Simulation summary

formula, symmetry, theory, result
Hf2Cr3Si, P63/mmc, r2SCAN, states at Fermi level with spin-orbit coupling 0.80 per eV per atom; cohesive energy with spin-orbit coupling 4.75 eV/atom
AuCa4N2Sn, "Amm2, No. 38", r2SCAN, states at the Fermi level 0.21 per eV per atom
CaFeNbO7Zr, "Cc, No. 9", r2SCAN+U shifted to the HSE06 gap, onset of direct absorption at 1 per μm 3.85 eV; theoretical onset above band gap 0.11 eV; onset of direct absorption at 10 per μm 4.55 eV; direct absorption at 589 nm 0.00 per μm; efficiency of an ideal solar cell 0.5 μm thick by direct absorption 0.3 %
Y6RhSn2, P-62m, r2SCAN, field gradient Vzz (Rh) 12.6 ×10²¹ V/m²; field gradient's asymmetry (Rh) 0.00; field gradient Vzz (Sn) 6.98 ×10²¹ V/m²; field gradient's asymmetry (Sn) 0.00